Computed values

CuTl3O2 (No. 58); r²SCAN+rVV10; in-plane m_e*: 0.28 m0; electron effective mass for density of states calculations: 0.83 m0; electron effective density of states (Nc) at 300 K: 1.9e+19 cm^-3; spacing of the two lowest CBs: 0.00 eV; m_h: 0.52 m0; in-plane hole effective mass: 1.1 m0
Fe3MnCr4Zr4 (No. 38); r²SCAN; total magnetic moment per atom: 0.3 μB/atom
PdTi3N (No. 74); r²SCAN; average imaginary part of the interband relative permittivity (800–2500 nm): 34
SrGeI4 (No. 12); r²SCAN+rVV10; electron effective mass along the b axis: 0.20 m0; electron mass 8° off the a-axis: 0.71 m0; effective mass of electrons at an angle of 8° to the normal of the ab plane: 1.8 m0
Hf2ON2 (P1); r²SCAN; G-modulus: 108 GPa; Young modulus: 280 GPa; Poisson's ratio σ: 0.29; theoretical density: 10.5 g cm⁻³; modulus of hydrostatic compression: 226 GPa; A_U: 0.02
KOsBr6 (R-3m); r²SCAN+rVV10; nearest-neighbour Os–Br distance: 2.46 Å; nearest-neighbour K–Br distance: 3.51 Å
InBrCl2 (No. 2); r²SCAN+rVV10; nearest-neighbour In–Cl distance: 2.54 Å; nearest-neighbour In–Br distance: 2.67 Å
Ge3TeSe2 (Cmc21); r²SCAN+rVV10; energy above the hull (EAH): 149 meV per atom; cohesive energy: 3.38 eV atom⁻¹; theoretical density: 4.54 g cm⁻³; formation energy with SOC: -0.031 eV atom⁻¹
Hf5Si3 (I4/mcm); r²SCAN; mean atoms-in-molecules (AIM) charge on Hf: 1.09 e; mean atoms-in-molecules (AIM) charge on Si: -1.82 e
Ba3Sr2Mg2 (R-3m); r²SCAN; G-modulus: 7.5 GPa; Young modulus: 18.9 GPa; Poisson's ratio σ: 0.26; theoretical density: 3.18 g cm⁻³; modulus of hydrostatic compression: 13.0 GPa; A_U: 1.0
Ag2BaBSe4 (No. 121); r²SCAN; average volume per atom: 24 A^3/atom
PdMnGe (No. 189); r²SCAN; ⟨V_Bader⟩(Mn): 12.1 Å³; ⟨V_Bader⟩(Pd): 17.8 Å³; ⟨V_Bader⟩(Ge): 16.3 Å³
Na5LiMn2(CO3)2(PO4)2 (Pm); r²SCAN+U; nearest-neighbour C–O distance: 1.28 Å; nearest-neighbour P–O distance: 1.54 Å; nearest-neighbour Li–O distance: 1.97 Å; nearest-neighbour Mn–O distance: 2.06 Å; nearest-neighbour Na–O distance: 2.27 Å
Au2SrSe2 (No. 141); r²SCAN+rVV10; pressure derivative of the band gap: -90.4 meV/GPa; theoretical band gap volume deformation potential: 3.40 eV; theoretical dE_g^dir/d ln V: 1.26 eV; modulus of hydrostatic compression: 37.6 GPa
TiCeNa2Cl8 (No. 10); HSE; theoretical E_g^dir: 3.04 eV
SrB2S4 (No. 9); r²SCAN; energy above the hull (EAH): 9 meV per atom; cohesive energy: 4.81 eV atom⁻¹; theoretical density: 2.79 g cm⁻³
PtAg3F7 (No. 8); r²SCAN; energy offset between the first and second valence bands: 0.05 eV
Ba6PtCuAu2 (R3); r²SCAN; theoretical electronic band gap E_g with SOC included: 0.00 eV
RhV2C (No. 194); r²SCAN; volume-normalised absorption cross-section of a small spherical particle in water over 400–700 nm: 11 μm²/μm³; volume-normalised absorption cross-section of a small spherical particle in water over 700–1350 nm: 3.0 μm²/μm³
Fr3CoF6 (P-1); r²SCAN+U; total magnetic moment per atom: 0.0 μB/atom
BaBeUN3 (P21/m); r²SCAN shifted to the HSE06 gap; refractive index in the long-wavelength limit: 2.42; ε_∞: 5.85; refractive index at a wavelength of 589 nm: 2.56; double refraction at long wavelengths: 0.212; birefringence at a wavelength of 589 nm: 0.234; photon energy hν at the 1 per micron onset of direct absorption: 2.44 eV
AlAgSrF6 (No. 163); r²SCAN; mean atoms-in-molecules (AIM) charge on Ag: 0.81 e; mean atoms-in-molecules (AIM) charge on Sr: 1.75 e; mean atoms-in-molecules (AIM) charge on Al: 2.63 e; mean atoms-in-molecules (AIM) charge on F: -0.87 e
Ni3Y2 (No. 43); r²SCAN; Y 4d orbital occupancy per atom: 2.2; mean energy of the filled yttrium 4d states measured from the Fermi level: -2.34 eV; Ni 3d orbital occupancy per atom: 8.9; mean energy of the filled nickel 3d states measured from the Fermi level: -1.96 eV
Na4MoO5 (P-1); r²SCAN shifted to the HSE06 gap; photon energy hν at the 1 per micron onset of direct absorption: 4.48 eV; theoretical onset–gap separation (E_onset − E_gap): 0.09 eV; photon energy hν at the 10 per micron onset of direct absorption: 5.04 eV; direct absorption coefficient at 589 nm: 0.00 per μm; ideal solar cell efficiency η (thickness L = 0.5 μm, direct absorption): 0.0 %